Computed values

SiI2 on Si-terminated C54 TiSi2(111) with 17.6 preadsorbed Si atoms per nm², 1.36 nm² cell / r2SCAN+rVV10//rev-vdW-DF2 (remark: the same calculation in rev-vdW-DF2 missed its lab check on clean surfaces; the surface itself rearranges; the layer rearranges into a lower form than its reference; the layer has a lower arrangement that the search missed; the search may have missed a lower arrangement of the layer) / adsorption energy, with more negative values meaning stronger binding -3.32 eV
trifluoroacetylacetone (enol) adsorbed on bare anatase TiO2(101), coverage 0.86 per nm², intact / r2SCAN+rVV10 (remark: not checked against measurements) / E_ad (negative values indicate attraction to the surface) -1.26 eV
AlMe2Cl adsorbed on hydroxylated α-Al2O3(1-102), with 4.1 terminal OH and 4.1 bridging OH per nm², coverage 0.82 per nm², intact / ωB97M-V//r2SCAN+rVV10 (remark: not checked against measurements; counts from the monomer, though the vapour can be largely dimers) / E_ad (negative values indicate attraction to the surface) -2.43 eV
adsorbed GeCl4 on β-Si3N4(0001) with surface densities of 6.0 nm⁻² NH2 and 6.0 nm⁻² NH, coverage 0.67 per nm², intact / RPBE-D3//r2SCAN+rVV10 (remark: not checked against measurements; a bond of the surface opens) / E_ad (negative values indicate attraction to the surface) -0.44 eV
GeH4 on β-Ga2O3(010) with a fluorinated surface of 2.9 terminal and 8.7 bridging F per nm², coverage 0.73 per nm², intact / RPBE-D3//r2SCAN+rVV10 (remark: not checked against measurements; the surface is metastable, as it has a lower form) / E_ad (negative values indicate attraction to the surface) -0.48 eV
adsorbed AlCl3 on the hydroxylated (-111) surface of monoclinic HfO2, with 2.3 terminal and 2.3 bridging OH groups per nm², coverage 0.76 per nm², intact / HSE06-D3//r2SCAN+rVV10 (remark: not checked against measurements; counts from the monomer, though the vapour can be largely dimers) / E_ad (negative values indicate attraction to the surface) -3.66 eV
clean p(2×2) Ge(100) with tilted (buckled) surface dimers and adsorbed SiH4, coverage 0.78 per nm², intact / ωB97M-V//r2SCAN+rVV10 (remark: the same calculation in r2SCAN+rVV10 missed its lab check) / E_ad (negative values indicate attraction to the surface) -0.45 eV
MoCl4 adsorbed on Mo(110) precovered with 5.3 H per nm², 1.12 nm² cell / RPBE//rev-vdW-DF2 (remark: the same calculation in rev-vdW-DF2 missed its lab check on clean surfaces; it may split as it lands) / adsorption energy, with more negative values meaning stronger binding -3.55 eV
CO* on Ni/Si-terminated NiSi(111) / RPBE//rev-vdW-DF2 (remark: the same calculation in rev-vdW-DF2 missed its lab check) / adsorption energy, with more negative values meaning stronger binding -0.68 eV / E_form (ref. CH4(g), H2O(g), H2(g)) 2.04 eV
MeSH adsorbed on amorphous Si2N2O with 1.7 NH2, 3.4 OH and 3.4 NH per nm², coverage 0.85 per nm², intact / HSE06-D3//r2SCAN+rVV10 (remark: not checked against measurements; one small patch, and a learned potential made the glass; the surface is metastable, as it has a lower form) / E_ad (negative values indicate attraction to the surface) -0.60 eV
Ti(CH3CH(CH3)O)4 adsorbed on N/Ti-terminated TiN(100) / RPBE//rev-vdW-DF2 (remark: the same calculation in rev-vdW-DF2 missed its lab check) / adsorption energy, with more negative values meaning stronger binding -0.33 eV / ΔE_f [Ti(s), CH4(g), H2O(g), H2(g) reference] 6.43 eV
InMe3 adsorbed on α-cristobalite SiO2(101) with 4.9 F per nm², coverage 0.61 per nm², intact / r2SCAN+rVV10 (remark: not checked against measurements) / E_ad (negative values indicate attraction to the surface) -0.49 eV